First-principles data

Ga$_3$Al$_2$BN$_6$ in Cm, No. 8, at 2 gigapascals by HSE06@PBE → calculated smallest valence-to-conduction band gap at the same k-point 4.459 eV
rock-salt KCl in Fm-3m by PBEsol → calculated energy gap 4.90 eV; vs experiment: band gap 8.4 eV (rocksalt)
Ti2VTa2C5 in R-3m by MS2 → DOS within ~0.2 eV of E$_F$ 0.328 states/eV per atom
MgIr$_2$O$_4$ in Fd$\bar{3}$m, No. 227, biaxial ε$_∥$ = +1%, (001) plane by mBJ (remark: doubtful) → harmonic average of the effective mass of holes over crystal directions 6.223 m_e
Cs$_2$TeI$_6$ in Fm$\bar{3}$m, No. 225, [110]–[001] shear strain: +3.6% by PBE0@PBE → calculated smallest valence-to-conduction band gap at the same k-point 2.728 eV
GeSi2C2Sn in Imm2 by PBEsol → atomic volume 14.7 Å³/atom
ZrTi$_3$O$_8$ in P$\bar{4}$m2, No. 115, biaxial ε$_∥$ = -1.2%, (110) plane by GFN1-xTB (tight binding) → calculated energy gap 1.59 eV
CdHgZn$_2$S$_4$ in P3m1, No. 156 by PBE → calculated energy gap 0.68 eV
ScAlN$_2$ in P3m1, No. 156 by PET-MAD-S 1.6 (machine-learned potential) → bulk modulus B$_0$ 168 GPa
MgCrO$_4$ in Cmcm, No. 63, uniaxial [001] strain of +2% by PBEsol (remark: doubtful) → electron band mass 2.66 m_e
In$_6$N$_5$P in P3m1, No. 156 by PET-OMAD-S (machine-learned potential) → bulk modulus B$_0$ 113 GPa
Mn$_4$Te$_3$Se in Pm$\bar{3}$m, No. 221, keeping the Ca$_4$Te$_3$Se lattice by PBE → net spin moment 2.50 μB per atom
GaAlN$_2$ in P3m1, No. 156, (0001) in-plane biaxial strain of +2%, no out-of-plane cell relaxation by HSE06@PBE → calculated energy gap 3.63 eV
Pb$_2$FeTaO$_6$ in P4/mmm, No. 123, biaxial ε$_∥$ = +0.8%, (001) plane by PBEsol (remark: not the ground state) → net spin moment 0.36 μB per atom
TaC in Fm$\bar{3}$m, No. 225, keeping the ZrC lattice by PET-MAD-S 1.6 (machine-learned potential) (remark: without LO-TO splitting) → highest phonon wavenumber at q = 0 (without LO–TO splitting) 379 cm⁻¹
BaCaNI in Pmm2, No. 25 by PBEsol+D3(BJ) → atomic volume 31.5 Å³/atom